| crystal | space group | system | functional | remark | result |
|---|---|---|---|---|---|
| Hf1 In2 Mg1 O6 | No. 148 | - | HSE | - | unit-cell edge length a 5.412 Å; unit-cell parameter c 14.63 Å; density ρ 7.093 g/cc; mean NN distance 2.085 Å; shortest O–X distance (X in the first shell) 2.081 Å; longest O bond length in the first coordination shell 2.361 Å |
| Al1 Cu1 Hg1 Se3 | No. 8 | - | SG4 | - | Hill-averaged shear modulus G_H 21.24 GPa; E_Hill 57.36 GPa; ν_H 0.350; polycrystalline longitudinal sound velocity 3.853 km s⁻¹; speed of sound (shear waves, polycrystal) 1.850 km s⁻¹; Debye temperature from elastic constants 216.1 K |
| Ti3SbO2 | P-3m1 | at 9 GPa | SOGGA11 | - | atomic volume 12.6 Å^3/atom |
| Au3 In2 Pd1 Sn3 | No. 156 | - | r²SCAN | - | atomic volume 23.2 Å^3/atom |
| Ag1 Al1 Ca2 Te4 | No. 121 | - | MS-PBEl | doubtful: it includes the strain energy of another functional's geometry | formation enthalpy -0.88 eV/atom |
| KTaI6 | C2/m | - | r2SCAN+D3(BJ) | - | theoretical E_g 1.15 eV |
| huanzalaite (magnesium tungstate) | - | uniaxial strain ∥ [010]: -1.5%, transverse dimensions constant | SCAN | - | m_e* 2.44 m_e |
| Be2 Mg2 Pb1 Te5 | No. 160 | - | r²SCAN | - | density ρ 4.879 g/cc; mean NN distance 2.646 Å; unit-cell edge length a 4.311 Å; unit-cell parameter c 57.83 Å; mean Be-site bond distance (CN = 4) 2.560 Å |